Computed values

Compound & Symmetry & Functional & Result \\
\hline
Rh3IrPt4 & C2/m & r²SCAN & imaginary part of the interband dielectric function at 3 eV 12; imaginary part of the interband dielectric function at 5 eV 4.2 \\
Ba2LaSbO6 & Pn-3 & r²SCAN & valence-band separation E$_{v1}$ − E$_{v2}$ 0.00 eV \\